Within r2SCAN with semicore states, a Zn atom (bonded to 4 O at 1.96 to 2.06 Å) in low-density amorphous InGaZnO4 (5.53 g/cm³) (sample 4, generated by quenching, no defect introduced) (remark: such values missed their lab check; a learned potential made the glass) is found to have a C_Q (e²qQ/h) of ⁶⁷Zn of 30.6 MHz. Within harmonic transition-state theory on r2SCAN+rVV10//rev-vdW-DF2, the reaction WH* → W* + H* on W(110) (remark: the same calculation in rev-vdW-DF2 missed its lab check on barriers) is found to have a decadic logarithm of the forward rate coefficient in s⁻¹ at 200 °C of 12.5, a decadic logarithm of the forward rate coefficient in s⁻¹ at 300 °C of 12.6, a decadic logarithm of the forward rate coefficient in s⁻¹ at 400 °C of 12.7 and a log10 of the reverse rate coefficient in s⁻¹ per surface site at 300 °C, for unit coverages of the reacting species of 9.6.